Simulation summary

Q: What does detailed balance with unit sticking on r²SCAN+rVV10//rev-vdW-DF2 give for SiH3F adsorbed on Mo(111) (remark: the same calculation in rev-vdW-DF2 missed its lab check on binding energies; some starts fell apart, so it may be short-lived)?
A: The log10(k<sub>des</sub>/s⁻¹) at 200 °C is -2.5, the log10(k<sub>des</sub>/s⁻¹) at 300 °C is 0.8 and the log10(k<sub>des</sub>/s⁻¹) at 400 °C is 3.0.

Task: estimate the detailed balance with unit sticking on r²SCAN+rVV10//rev-vdW-DF2 result for c-C(CH<sub>2</sub>CH<sub>3</sub>)CH<sub>2</sub>CH<sub>2</sub>CH<sub>2</sub>CH on CoAl(110) with mixed Al/Co termination (remark: the same calculation in rev-vdW-DF2 missed its lab check on binding energies; the slab's lower magnetic state isn't used).
Answer: log10(k<sub>des</sub>/s⁻¹) at 200 °C 4.2, log10(k<sub>des</sub>/s⁻¹) at 300 °C 6.6 and log10(k<sub>des</sub>/s⁻¹) at 400 °C 8.3

Task: estimate the detailed balance with unit sticking on r²SCAN+rVV10//rev-vdW-DF2 result for C<sub>2</sub>H<sub>4</sub> on (110)-oriented tetragonal MoSi<sub>2</sub> with a mixed Mo/Si terminating layer (remark: the same calculation in rev-vdW-DF2 missed its lab check on binding energies).
Answer: log10(k<sub>des</sub>/s⁻¹) at 200 °C 2.3, log10(k<sub>des</sub>/s⁻¹) at 300 °C 4.9 and log10(k<sub>des</sub>/s⁻¹) at 400 °C 6.8

Task: estimate the detailed balance with unit sticking on rev-vdW-DF2 result for Al(N(CH<sub>3</sub>)<sub>2</sub>)F<sub>2</sub>/NiAl(110) (Al/Ni-terminated) (remark: this method missed its lab check on binding energies).
Answer: log10(k<sub>des</sub>/s⁻¹) at 200 °C -5.2, log10(k<sub>des</sub>/s⁻¹) at 300 °C -1.1 and log10(k<sub>des</sub>/s⁻¹) at 400 °C 1.7

Q: What does detailed balance with unit sticking on RPBE//rev-vdW-DF2 give for NHNH* on N/Ti-terminated TiN(100) (remark: the same calculation in rev-vdW-DF2 missed its lab check on binding energies)?
A: The log10(k<sub>des</sub>/s⁻¹) at 200 °C is 3.8, the log10(k<sub>des</sub>/s⁻¹) at 300 °C is 6.0 and the log10(k<sub>des</sub>/s⁻¹) at 400 °C is 7.6.

Q: What does detailed balance with unit sticking on r²SCAN+rVV10//rev-vdW-DF2 give for C<sub>2</sub>H<sub>4</sub> adspecies on the Si-terminated (011) surface of PtSi (cell axes b < a < c) (remark: the same calculation in rev-vdW-DF2 missed its lab check on binding energies)?
A: The log10(k<sub>des</sub>/s⁻¹) at 200 °C is -4.9, the log10(k<sub>des</sub>/s⁻¹) at 300 °C is -1.1 and the log10(k<sub>des</sub>/s⁻¹) at 400 °C is 1.6.

Task: estimate the detailed balance with unit sticking on r²SCAN+rVV10//rev-vdW-DF2 result for PF<sub>3</sub>* on Ni/Si-terminated NiSi(111) (remark: the same calculation in rev-vdW-DF2 missed its lab check on binding energies).
Answer: log10(k<sub>des</sub>/s⁻¹) at 200 °C 5.2, log10(k<sub>des</sub>/s⁻¹) at 300 °C 7.1 and log10(k<sub>des</sub>/s⁻¹) at 400 °C 8.4

Task: estimate the detailed balance with unit sticking on rev-vdW-DF2 result for CH<sub>3</sub>NCCH<sub>2</sub>* on Al-terminated RuAl(100) (remark: this method missed its lab check on binding energies).
Answer: log10(k<sub>des</sub>/s⁻¹) at 200 °C -7.0, log10(k<sub>des</sub>/s⁻¹) at 300 °C -2.5 and log10(k<sub>des</sub>/s⁻¹) at 400 °C 0.6

Q: What does detailed balance with unit sticking on RPBE//rev-vdW-DF2 give for the TaCl<sub>5</sub> adsorbate on an ε-TaN(10-11) slab with N termination (remark: the same calculation in rev-vdW-DF2 missed its lab check on binding energies)?
A: The log10(k<sub>des</sub>/s⁻¹) at 200 °C is -5.2, the log10(k<sub>des</sub>/s⁻¹) at 300 °C is -1.3 and the log10(k<sub>des</sub>/s⁻¹) at 400 °C is 1.4.

Task: estimate the detailed balance with unit sticking on RPBE//rev-vdW-DF2 result for HCHO* on Si-terminated TiSi<sub>2</sub>(021) (C49 phase, cell with a < c < b) (remark: the same calculation in rev-vdW-DF2 missed its lab check on binding energies; the surface itself rearranges).
Answer: log10(k<sub>des</sub>/s⁻¹) at 200 °C 6.5, log10(k<sub>des</sub>/s⁻¹) at 300 °C 8.4 and log10(k<sub>des</sub>/s⁻¹) at 400 °C 9.7

Task: estimate the detailed balance with unit sticking on rev-vdW-DF2 result for Al(MeCp) adsorbed on Al/Sc-terminated Al3Sc(111) (remark: this method missed its lab check on binding energies).
Answer: log10(k<sub>des</sub>/s⁻¹) at 200 °C -2.0, log10(k<sub>des</sub>/s⁻¹) at 300 °C 1.2 and log10(k<sub>des</sub>/s⁻¹) at 400 °C 3.4

Q: What does detailed balance with unit sticking on optB88-vdW//rev-vdW-DF2 give for CH3NH2 adsorbed on Hf/N-terminated HfN(100) (remark: the same calculation in rev-vdW-DF2 missed its lab check on binding energies; the program warned about an electronic state)?
A: The log10(k<sub>des</sub>/s⁻¹) at 200 °C is 3.7, the log10(k<sub>des</sub>/s⁻¹) at 300 °C is 5.8 and the log10(k<sub>des</sub>/s⁻¹) at 400 °C is 7.3.

Task: estimate the detailed balance with unit sticking on rev-vdW-DF2 result for SiBr<sub>2</sub>* on Si-terminated TiSi(210) (cell axes b < c < a) (remark: this method missed its lab check on binding energies).
Answer: log10(k<sub>des</sub>/s⁻¹) at 200 °C -10.9, log10(k<sub>des</sub>/s⁻¹) at 300 °C -6.1 and log10(k<sub>des</sub>/s⁻¹) at 400 °C -2.7

Task: estimate the detailed balance with unit sticking on optB88-vdW//rev-vdW-DF2 result for SiCl<sub>3</sub>OC(CH<sub>3</sub>)(CHC(CH<sub>3</sub>)(O)) on the Si-termination of CoSi<sub>2</sub>(111) (remark: the same calculation in rev-vdW-DF2 missed its lab check on binding energies; a lower, chelated state may have been missed).
Answer: log10(k<sub>des</sub>/s⁻¹) at 200 °C 6.2, log10(k<sub>des</sub>/s⁻¹) at 300 °C 8.5 and log10(k<sub>des</sub>/s⁻¹) at 400 °C 10.1

Q: What does detailed balance with unit sticking on rev-vdW-DF2 give for SiH3N(C(CH3)(NCH(CH3)2))(CH(CH3)2) adsorbed on Co/Si-terminated CoSi(100) (remark: this method missed its lab check on binding energies; some starts fell apart, so it may be short-lived)?
A: The log10(k<sub>des</sub>/s⁻¹) at 200 °C is -6.3, the log10(k<sub>des</sub>/s⁻¹) at 300 °C is -1.7 and the log10(k<sub>des</sub>/s⁻¹) at 400 °C is 1.5.

Q: What does detailed balance with unit sticking on optB88-vdW//rev-vdW-DF2 give for PH3 adsorbed on Ir(111) (remark: the same calculation in rev-vdW-DF2 missed its lab check on binding energies; some starts fell apart, so it may be short-lived)?
A: The log10(k<sub>des</sub>/s⁻¹) at 200 °C is -3.3, the log10(k<sub>des</sub>/s⁻¹) at 300 °C is -0.1 and the log10(k<sub>des</sub>/s⁻¹) at 400 °C is 2.2.

Q: What does detailed balance with unit sticking on RPBE//rev-vdW-DF2 give for RhAl(110) slab with Al/Rh termination carrying adsorbed Al(acac)I2 (acac: acetylacetonate) (remark: the same calculation in rev-vdW-DF2 missed its lab check on binding energies; an adsorbate has partly split; some starts fell apart, so it may be short-lived)?
A: The log10(k<sub>des</sub>/s⁻¹) at 200 °C is 3.1, the log10(k<sub>des</sub>/s⁻¹) at 300 °C is 5.7 and the log10(k<sub>des</sub>/s⁻¹) at 400 °C is 7.4.

Task: estimate the detailed balance with unit sticking on RPBE//rev-vdW-DF2 result for CH<sub>3</sub>CHNCH<sub>3</sub>_ads on ruthenium (10-11) (remark: the same calculation in rev-vdW-DF2 missed its lab check on binding energies).
Answer: log10(k<sub>des</sub>/s⁻¹) at 200 °C 10.0, log10(k<sub>des</sub>/s⁻¹) at 300 °C 11.5 and log10(k<sub>des</sub>/s⁻¹) at 400 °C 12.5

Task: estimate the detailed balance with unit sticking on r²SCAN+rVV10//rev-vdW-DF2 result for Mo((CH3)3CN)2(N(CH3)2)2 adsorbed on Si-terminated Mo3Si(110) (remark: the same calculation in rev-vdW-DF2 missed its lab check on binding energies).
Answer: log10(k<sub>des</sub>/s⁻¹) at 200 °C -11.0, log10(k<sub>des</sub>/s⁻¹) at 300 °C -4.9 and log10(k<sub>des</sub>/s⁻¹) at 400 °C -0.7

Q: What does detailed balance with unit sticking on r²SCAN+rVV10//rev-vdW-DF2 give for CpH adsorbed on Al-terminated Al3Ta(110) (remark: the same calculation in rev-vdW-DF2 missed its lab check on binding energies)?
A: The log10(k<sub>des</sub>/s⁻¹) at 200 °C is 8.5, the log10(k<sub>des</sub>/s⁻¹) at 300 °C is 10.0 and the log10(k<sub>des</sub>/s⁻¹) at 400 °C is 11.0.

Q: What does detailed balance with unit sticking on rev-vdW-DF2 give for SiClI<sub>3</sub> adspecies on the Si-terminated (011) surface of IrSi (cell axes b < a < c) (remark: this method missed its lab check on binding energies; some starts fell apart, so it may be short-lived)?
A: The log10(k<sub>des</sub>/s⁻¹) at 200 °C is 8.2, the log10(k<sub>des</sub>/s⁻¹) at 300 °C is 9.7 and the log10(k<sub>des</sub>/s⁻¹) at 400 °C is 10.7.

Task: estimate the detailed balance with unit sticking on rev-vdW-DF2 result for BBr<sub>3</sub>_ads on tungsten (110) (remark: this method missed its lab check on binding energies; some starts fell apart, so it may be short-lived).
Answer: log10(k<sub>des</sub>/s⁻¹) at 200 °C 8.7, log10(k<sub>des</sub>/s⁻¹) at 300 °C 10.0 and log10(k<sub>des</sub>/s⁻¹) at 400 °C 10.8

Q: What does detailed balance with unit sticking on r²SCAN+rVV10//rev-vdW-DF2 give for Ni(dmap)2 adsorbed on Si-terminated NiSi2(111) (dmap: 1-dimethylamino-2-propoxide) (remark: the same calculation in rev-vdW-DF2 missed its lab check on binding energies)?
A: The log10(k<sub>des</sub>/s⁻¹) at 200 °C is 1.2, the log10(k<sub>des</sub>/s⁻¹) at 300 °C is 4.1 and the log10(k<sub>des</sub>/s⁻¹) at 400 °C is 6.2.

Task: estimate the detailed balance with unit sticking on optB88-vdW//rev-vdW-DF2 result for HBr* on Si-terminated NbSi<sub>2</sub>(10-12) (remark: the same calculation in rev-vdW-DF2 missed its lab check on binding energies).
Answer: log10(k<sub>des</sub>/s⁻¹) at 200 °C 11.6, log10(k<sub>des</sub>/s⁻¹) at 300 °C 12.0 and log10(k<sub>des</sub>/s⁻¹) at 400 °C 12.3

Q: What does detailed balance with unit sticking on r²SCAN+rVV10//rev-vdW-DF2 give for atomic Cl adsorbed on Mo/N-terminated β-Mo2N(001) (remark: the same calculation in rev-vdW-DF2 missed its lab check on binding energies)?
A: The log10(k<sub>des</sub>/s⁻¹) at 200 °C is -32.2, the log10(k<sub>des</sub>/s⁻¹) at 300 °C is -24.1 and the log10(k<sub>des</sub>/s⁻¹) at 400 °C is -18.4.

Q: What does detailed balance with unit sticking on r²SCAN+rVV10//rev-vdW-DF2 give for Al(Me-amd)Cl2 adsorbed on Al-terminated θ-CuAl2(001) (Me-amd: N,N'-dimethylacetamidinate) (remark: the same calculation in rev-vdW-DF2 missed its lab check on binding energies)?
A: The log10(k<sub>des</sub>/s⁻¹) at 200 °C is 0.7, the log10(k<sub>des</sub>/s⁻¹) at 300 °C is 4.4 and the log10(k<sub>des</sub>/s⁻¹) at 400 °C is 6.9.

Q: What does detailed balance with unit sticking on optB88-vdW//rev-vdW-DF2 give for WCl<sub>5</sub>* on Si-terminated t-WSi<sub>2</sub>(112) (remark: the same calculation in rev-vdW-DF2 missed its lab check on binding energies)?
A: The log10(k<sub>des</sub>/s⁻¹) at 200 °C is -11.7, the log10(k<sub>des</sub>/s⁻¹) at 300 °C is -6.5 and the log10(k<sub>des</sub>/s⁻¹) at 400 °C is -2.9.

Q: What does detailed balance with unit sticking on optB88-vdW//rev-vdW-DF2 give for Rh(Me-amd)(CO)2 adsorbed on Rh(111) (Me-amd: N,N'-dimethylacetamidinate) (remark: the same calculation in rev-vdW-DF2 missed its lab check on binding energies)?
A: The log10(k<sub>des</sub>/s⁻¹) at 200 °C is -16.7, the log10(k<sub>des</sub>/s⁻¹) at 300 °C is -10.3 and the log10(k<sub>des</sub>/s⁻¹) at 400 °C is -5.8.

Q: What does detailed balance with unit sticking on RPBE//rev-vdW-DF2 give for AlHCl<sub>2</sub>* on Al/Ir-terminated IrAl(110) (remark: the same calculation in rev-vdW-DF2 missed its lab check on binding energies; a bond is so stretched that an adsorbate may be little more than its pieces)?
A: The log10(k<sub>des</sub>/s⁻¹) at 200 °C is -7.1, the log10(k<sub>des</sub>/s⁻¹) at 300 °C is -3.0 and the log10(k<sub>des</sub>/s⁻¹) at 400 °C is -0.1.

Task: estimate the detailed balance with unit sticking on r²SCAN+rVV10//rev-vdW-DF2 result for SiBr<sub>3</sub>I* on Si-terminated TaSi<sub>2</sub>(10-12) (remark: the same calculation in rev-vdW-DF2 missed its lab check on binding energies).
Answer: log10(k<sub>des</sub>/s⁻¹) at 200 °C 11.9, log10(k<sub>des</sub>/s⁻¹) at 300 °C 12.7 and log10(k<sub>des</sub>/s⁻¹) at 400 °C 13.2

Task: estimate the detailed balance with unit sticking on optB88-vdW//rev-vdW-DF2 result for adsorbed H<sub>2</sub>O on the Si-terminated (011) surface of MnP-type RhSi (axis convention b < a < c) (remark: the same calculation in rev-vdW-DF2 missed its lab check on binding energies).
Answer: log10(k<sub>des</sub>/s⁻¹) at 200 °C 9.3, log10(k<sub>des</sub>/s⁻¹) at 300 °C 10.3 and log10(k<sub>des</sub>/s⁻¹) at 400 °C 11.0

Q: What does detailed balance with unit sticking on r²SCAN+rVV10//rev-vdW-DF2 give for C6H6 adsorbed on Al-terminated γ-TiAl(110) (remark: the same calculation in rev-vdW-DF2 missed its lab check on binding energies; the slab's lower magnetic state isn't used)?
A: The log10(k<sub>des</sub>/s⁻¹) at 200 °C is 10.3, the log10(k<sub>des</sub>/s⁻¹) at 300 °C is 11.0 and the log10(k<sub>des</sub>/s⁻¹) at 400 °C is 11.5.